Computed values

Crystal	Case	Method	Remark	log10 of the uptake selectivity for Mo(110) over Si$_{3}$N$_{4}$ (ratio of rates) at 250 °C	log10 of the uptake selectivity for Mo(110) over Si$_{3}$N$_{4}$ (ratio of rates) at 400 °C	log10 of the uptake selectivity for Mo(110) over Si$_{3}$N$_{4}$ (ratio of rates) at 550 °C
adsorbate-free Mo(110) against non-crystalline Si$_{3}$N$_{4}$ with 4.3 NH$_{2}$ and 4.3 NH per square nanometre	initial uptake of MoCl5 after the inhibitor hexafluoroacetylacetone (enol) (100 Pa; a layer with a one-molecule gap in each cell wherever it stays), precursor pressure at the surface 10 Pa	transition-state theory on r²SCAN+rVV10 (no better than guessing on published processes)	this method missed its lab check on sticking probabilities; first steps on ideal surfaces, not a film's selectivity; one patch of a glass that a learned potential made; the slab has a lower form; this approach missed its lab check on selectivity; uptake on Mo(110) may be too high; uptake on Si3N4 is rough	3.8	4.1	4.2